Calculated properties

Q: What does PBE+D3(BJ) give for a two-dimensional crystal of Janus PtSSe (P3m1) (4 layers thick) (remark: doubtful)?
A: The vacuum work function is 4.32 eV.

Task: estimate the optB88-vdW result for a (11-20)-oriented surface of NbZrC2 (R-3m) (9.6-Å-thick slab).
Answer: vacuum work function 3.74 eV

Task: estimate the DFT-r2SCAN result for the (11-20) surface of Sn2SiC (R3m) (5.8 Å film).
Answer: vacuum work function 4.66 eV

Q: What does DFT-PBEsol give for a (11-20)-oriented surface of Ti2Hf (P-6m2) (11.6-Å-thick slab)?
A: The vacuum work function is 4.41 eV.

Task: estimate the DFT-PBEsol result for a Zr dopant on a Ge site (Zr(Ge)) in a sheet of GeSe2 (1 out of 12).
Answer: vacuum work function 5.75 eV

Task: estimate the r2SCAN+D3(BJ) result for a two-dimensional crystal of MoSTe (P63mc) (3 layers thick).
Answer: vacuum work function 3.32 eV

Q: What does DFT-PBEsol give for a (100)-oriented surface of Pb2Mg2Ba (P4/nmm) (7.4-Å-thick slab)?
A: The vacuum work function is 3.63 eV.

Q: What does DFT-PBEsol give for a (100)-oriented surface of RuWN (P4/nmm) (4.2-Å-thick slab)?
A: The vacuum work function is 4.74 eV.